Calculated properties

- C16H16N2O2S (P-1): r2SCAN+rVV10 minimum H–N interatomic distance 1.02 Å, minimum C–H interatomic distance 1.08 Å, minimum C–O interatomic distance 1.23 Å, minimum C–N interatomic distance 1.34 Å, first-neighbor distance r(C–C) 1.39 Å, minimum C–S interatomic distance 1.68 Å
- Sn5F12 (P2_1/c): r2SCAN + SOC spin splitting ΔEVB 0.00 meV, linear spin-splitting coefficient for holes 0.00 eV Å, spin splitting of the conduction band 0.00 meV, conduction-band spin-splitting coefficient α 0.00 eV Å